Calculated properties

Calculations on CdHgZnSe₃ (Cc, monoclinic) with Stillinger-Weber (force field) yield a Voigt–Reuss–Hill shear modulus of 25.31 GPa, a Hill Young's modulus EH of 66.06 GPa, an ω_max(Γ) of the simulation cell of 308.9 cm^-1, a mixing energy relative to Cd₂ZnSe₃ and Hg₂ZnSe₃ in the Imm2 structure of 0.119 meV atom⁻¹, an isotropic Poisson ratio (VRH) of 0.305 and a longitudinal wave speed cL in a polycrystal of 3.717 km/s.
Calculations on As2Te2Se (Immm) with MACE-MPA-0 (machine-learned potential) yield a Voigt–Reuss–Hill shear modulus of 18.77 GPa, a Hill Young's modulus EH of 48.44 GPa, an isotropic Poisson ratio (VRH) of 0.291, a longitudinal wave speed cL in a polycrystal of 3.271 km/s, a polycrystalline shear wave velocity of 1.777 km/s and a Debye temperature from elastic constants of 196.6 K.
With SevenNet-l3i5 (machine-learned potential), we obtain for MoPdSe4 (P21/c) a Voigt–Reuss–Hill shear modulus of 24.29 GPa, a Hill Young's modulus EH of 67.37 GPa, an ω_max(Γ) of the simulation cell of 206.3 cm^-1, an isotropic Poisson ratio (VRH) of 0.387, a longitudinal wave speed cL in a polycrystal of 4.312 km/s and a polycrystalline shear wave velocity of 1.853 km/s.
Calculations on chalcopyrite magnesium germanium diarsenide with DFT (PBEsol) yield a Voigt–Reuss–Hill shear modulus of 24.84 GPa, a Hill Young's modulus EH of 65.09 GPa, a second-order elastic constant C11 of 85.75 GPa, a second-order elastic constant C12 of 43.82 GPa, a second-order elastic constant C13 of 47.70 GPa and a second-order elastic constant C33 of 67.43 GPa.